{"formula": "ordered In0.5Ga0.5P0.5Sb0.5", "sg": "#8", "xc": "PET-MAD-S 1.6 (machine-learned potential)", "remark": "doubtful: it includes the strain energy of another functional's geometry", "ΔHf [eV atom⁻¹]": -0.23}
{"formula": "WHfCAl", "sg": "#160", "xc": "DFT (PBE)", "density [g/cm3]": 11.09, "mean nearest-neighbour (NN) spacing [Å]": 2.331, "lattice constant a [Å]": 3.138, "unit cell dimension c [Å]": 21.14, "mean distance d_avg of the 3 nearest atoms from the Hf site [Å]": 2.233}
{"formula": "InSbSe3", "sg": "#160", "case": "with the lattice vectors of BiSbSe3", "xc": "PBE+D3(BJ)", "mean nearest-neighbour (NN) spacing [Å]": 2.794, "mean distance d_avg of the 6 nearest atoms from the In site [Å]": 2.831}
{"formula": "BaNiAlF7", "sg": "#15", "xc": "PBE+U", "average volume per atom [Å³/atom]": 13.6}
{"formula": "zinc blende ZnS", "sg": "#216", "case": "shear strain of +4.5% between the [110] and [001] directions", "xc": "DFT (PBEsol)", "mean nearest-neighbour (NN) spacing [Å]": 2.309, "shortest Zn–X distance (X in the first shell) [Å]": 2.309, "largest Zn–ligand distance in the first coordination shell [Å]": 2.334}
{"formula": "α-quartz SiO2", "experiment": "shear modulus 45 GPa (quartz, isotropic polycrystalline average), Young's modulus 76 GPa (quartz, single crystal, whisker, along whisker axis), C11 86.74 GPa (α-quartz, 298 K, constant electric field), C12 7 GPa (α quartz, single crystal, constant electric field), C13 11.91 GPa (quartz, trigonal, single crystal, 298 K)", "xc": "DFT (PBEsol)", "Voigt–Reuss–Hill shear modulus [GPa]": 39.49, "E_VRH [GPa]": 82.02, "elastic stiffness coefficient c11 [GPa]": 75.01, "elastic stiffness coefficient c12 [GPa]": 2.96, "elastic stiffness coefficient c13 [GPa]": 5.82}
{"formula": "Cr2I2ClBr3", "case": "sheet, -0.5% biaxial strain in its plane", "xc": "r2SCAN meta-GGA", "remark": "doubtful", "ionisation energy [eV]": 6.72}
{"formula": "ZnAuCu", "sg": "#74", "xc": "PET-MAD-S 1.6 (machine-learned potential)", "remark": "without LO-TO splitting", "ω_max(Γ) [1/cm]": 329}
{"formula": "Sc2In3AlN6", "sg": "#25", "xc": "PET-MAD-S 1.6 (machine-learned potential)", "average volume per atom [Å³/atom]": 11.5}
{"formula": "Cu4BN2Cl", "sg": "#123", "xc": "DFT (PBEsol)", "average volume per atom [Å³/atom]": 11.8}
{"formula": "SnPb3Se4", "sg": "#65", "case": "(001) plane strained biaxially by +0.75%", "xc": "DFT (PBE)", "average volume per atom [Å³/atom]": 29.6}
{"formula": "HfTe2", "sg": "#164", "case": "under uniaxial strain of -4.5% in the [1-100] direction", "xc": "PBE+D3(BJ)", "average transverse strain [%]": 0.963}